DFT results

r2SCAN meta-GGA predicts that Al₂BN₆Y₃ in P3m1, #156 has a me* of 0.27 m0.
CHGNet 0.3.0 (machine-learned potential) gives CaO₂Sr in R3̄m, #166 a V/N of 15.9 Å³ per atom.
GLLB-SC predicts that GaInP₂ in Pmn2₁, #31 (sheared by +4.5% between the [001] and [100] axes) has a calculated band gap of 1.75 eV. In the lab, unstrained Ga0.5In0.5P (alloy, F-43m) shows a band gap of 1.9 eV (298 K, direct, random alloy (disordered Ga/In)).
DFT (PBEsol) gives CuAlSSe in Cc a V/N of 19.7 Å³ per atom.
WC predicts that alpha-manganese sulfate (without spin polarization) (remark: doubtful: it includes the strain energy of another functional's geometry) has an E − EFM (FM-initialized reference) of 2130 meV per Mn atom.
DFT (PBEsol) predicts that LiAgF2 in Cm has a shortest F–neighbor distance in the first coordination shell of 1.898 Å and a longest F–neighbour distance in the first coordination sphere of 2.073 Å.
DFT (PBEsol) gives BaPdCdGa2 in P4/nmm a V/N of 22.4 Å³ per atom.
rSCAN gives CuInPtSn in F4̄3m, #216 a N(E) within ~0.2 eV of EF of 0.477 states/eV per atom and a ⟨vF⟩ of 7.733 10⁵ m/s.